First-principles data

HfZrO6 (Pm) by r²SCAN+D3(BJ) => E_f -2.72 eV per atom
tetragonal Al8 Fe6 Ir1 Pt1 (I4/mmm) by vdW-DF-C09 (remark: doubtful: it includes the strain energy of another functional's geometry) => E_f -0.52 eV per atom
orthorhombic As2 In5 N2 P1 (Imm2) by DFT (PBEsol) => E_f 0.00 eV per atom
monoclinic ordered In₀.₇₅Ga₀.₂₅P₀.₂₅As₀.₇₅ (Cm) by r2SCAN meta-GGA (remark: doubtful: it includes the strain energy of another functional's geometry) => E_f -0.39 eV per atom